Calculated properties

[PET-MAD-S 1.6 (machine-learned potential)] PtNi₃Si₄ (platinum nickel silicide) in Pmc2₁, -3% biaxial strain parallel to (001): energy relative to the unstrained cell = 16.55 meV/atom, mean in-plane stress, positive in tension = -7.102 GPa